Calculated properties

According to optB88-vdW, ZrPt3B (Pm-3m, #221) has a density of states within about 0.2 eV of the Fermi energy of 0.900 states/eV per atom.
At the WC level, L12 CrNi3 shows a density of states within about 0.2 eV of the Fermi energy of 1.178 states/eV per atom, a Fermi-surface average of v_F of 2.063 10⁵ m/s, a spin polarization around the Fermi energy of 77.02 % and a largest local spin magnetic moment μ_spin of 2.279 Bohr magnetons.